First-principles data

ZnGePAs (Cc, No. 9), (0 1 0) face, slab thickness = 11.8 Å
functional: r²SCAN+D3(BJ)
theoretical minimum direct band gap: 1.313 eV

La2AuGe (P21/m, No. 11)
functional: r2SCAN
N(E) within ~0.4 eV of E_F: 0.894 states/eV per atom

PtAg5 (P4/mmm, No. 123), neutral Ag vacancy (site 3 of 3), 24-atom simulation cell, Pt-rich chemical potentials
functional: HSE06
remark: doubtful: it includes the strain energy of another functional's geometry
defect formation enthalpy ΔH_f: 1.0 eV

MgHf2Ir3 (P4/mmm, No. 123), (1 0 1) face, slab thickness = 6.0 Å
functional: HSE06
theoretical band gap E_g: 0.0 eV